According to HSE, sodium lutetium sulfide [R-3m] has a calculated Eg^dir of 4.34 eV.
According to HSE, MgHg3S4 [I-42m] has a calculated Eg^dir of 1.34 eV, a crystallographic density Dx of 6.24 g/cc and an energy relative to competing phases of 9 meV atom⁻¹.
Measurements on BiMg2VO6 (Cmcm) find a density of 5.093 g/cm³ (single crystal, calculated from X-ray cell, single-crystal X-ray diffraction). At the r²SCANh level, BiMg2VO6 [Cmcm] shows a calculated Eg^dir of 4.62 eV, a crystallographic density Dx of 5.11 g/cc and an energy relative to competing phases of 5 meV atom⁻¹.
Experiment gives InN (P63mc) a band gap of 0.7 eV (approximate). Experiment gives InN (wurtzite, P63mc) a density of 6.78 g/cm³. According to r²SCANh, B1 indium mononitride has a calculated Eg^dir of 1.97 eV, a crystallographic density Dx of 8.58 g/cc and an energy relative to competing phases of 173 meV atom⁻¹.
According to HSE, Sr2Zn2As3 [C2/m] has a calculated Eg^dir of 0.72 eV and a calculated energy gap including spin-orbit interaction of 0.66 eV.
At the HSE level, epsilon-silver vanadium oxide shows a calculated Eg^dir of 2.50 eV, a crystallographic density Dx of 4.74 g/cc and an energy relative to competing phases of 25 meV atom⁻¹.
According to HSE, ZrSeS [P2_1/m] has a calculated Eg^dir of 1.50 eV.
According to HSE, BiCdO3 [R3] has a calculated Eg^dir of 2.41 eV.
According to HSE, Ba4SnS5 [I4] has a calculated Eg^dir of 2.94 eV.
According to HSE, DyTaO4 [C2/c] (remark: 4f levels left out) has a calculated Eg^dir of 5.87 eV.
At the HSE level, lithium niobite [P6_3/mmc] shows a calculated Eg^dir of 2.40 eV and a calculated energy gap including spin-orbit interaction of 2.34 eV.
At the HSE level, BaSrZnP2 [Cmc2_1] shows a calculated Eg^dir of 1.17 eV and a calculated energy gap including spin-orbit interaction of 0.61 eV.